Calculated properties

Task: estimate the r2SCAN+D3(BJ)-ATM result for BaSrMgB2S6 [Cm].
Answer: ε∞ (isotropic average) 4.680 and mean long-wavelength refractive index 2.163

Task: estimate the mBJ result for Cs2PbS2O8 [R-3m].
Answer: average electron effective mass 1.55 mₑ

Task: estimate the PET-OMAD-S (machine-learned potential) result for KCuAgBiCl6 [R3].
Answer: K0 10 GPa

Task: estimate the MACE-MPA-0 (machine-learned potential) result for TiCuB [P-3m1] (remark: without LO-TO splitting).
Answer: highest optical phonon frequency at Γ 771 cm⁻¹

Task: estimate the PBEsol result for HfMo2SiC4 [P3m1].
Answer: lowest q = 0 optical phonon frequency ν_opt (minus sign if imaginary) 77.77 cm⁻¹, 300 K lattice-scattering resistivity in the basal plane 139.8 uOhm cm, ρc (phonon-limited, 300 K) 358.2 uOhm cm, λ 0.884 and mean free path of electrons at 300 K 2.664 nm

Q: What does OFR2 give for SrAg2Ga [R-3m] (-0.8% uniaxial strain along [1-100])?
A: The electronic density of states near the Fermi level (within about 0.2 eV) is 0.488 states/eV per atom and the average Fermi velocity is 6.874 10⁵ m/s.

Q: What does SG4 give for Cd5STe4 [I-4]?
A: The lowest q = 0 optical phonon frequency ν_opt (minus sign if imaginary) is 38.82 cm⁻¹.

Q: What does r2SCAN give for HfSe2 [Pbca]?
A: The heat of formation is -1.37 eV per atom.

Q: What does r2SCAN give for Ti3RhCo2 [P4/mmm]?
A: The magnetic moment per atom is 0.41 μB per atom.

Q: What does HSE06 give for ZrAs [P63/mmc] (started as NiAs type) (remark: doubtful: it includes the strain energy of another functional's geometry)?
A: The heat of formation is -1.27 eV per atom.

Q: What does r2SCAN+D3(BJ) give for Ca4Si2Se7S [Pm] (remark: doubtful: it includes the strain energy of another functional's geometry)?
A: The heat of formation is -1.58 eV per atom.

Q: What does PBEsol give for HfZn2Ge [P4/mmm]?
A: The elastic stiffness c13 is 79.20 GPa, the elastic stiffness c33 is 158.5 GPa, the elastic stiffness c44 is 63.50 GPa, the unscreened plasma energy averaged over polarisation directions is 6.669 eV, the basal-plane Drude plasma energy ħω_p is 6.836 eV and the Drude plasma energy ħω_p along the c axis is 6.322 eV.

Q: What does HSE06 give for Lu2AgSn [Fm-3m] (on the lattice of Y2AgSn)?
A: The electronic density of states near the Fermi level (within about 0.2 eV) is 0.675 states/eV per atom and the average Fermi velocity is 5.035 10⁵ m/s.

Q: What does PBEsol give for AlBAsSb [R3m] (remark: metallic, and in good metals electrons carry most of the heat; the lattice part leaves out scattering by electrons, so may be too high)?
A: The lowest q = 0 optical phonon frequency ν_opt (minus sign if imaginary) is 56.07 cm⁻¹, the mean phonon thermal conductivity κph at a temperature of 300 K is 7.173 W/m-K, the κL (⊥ c, 300 K) is 6.840 W/m-K, the lattice thermal conductivity in the c direction at 300 K is 7.840 W/m-K and the isotopically pure lattice thermal conductivity κ_pure at 300 K, averaged over x, y and z is 7.247 W/m-K.

Task: estimate the mTASK result for MgCd2ZnSTe3 [Amm2].
Answer: calculated minimum direct band gap 1.781 eV

Task: estimate the PET-OMat-S (machine-learned potential) result for NiCo2Al3 [P4/mmm].
Answer: lowest q = 0 optical phonon frequency ν_opt (minus sign if imaginary) 154.4 cm⁻¹